Crystal & Symmetry & Case & Functional & Remark & Density of states within about 0.2 eV of the Fermi level [states/eV per atom] \\
\hline
AsLa2Se(110) & P4/mmm, tetragonal & 9.1-Å-thick slab & r2SCAN+SOC & doubtful & 0.334 \\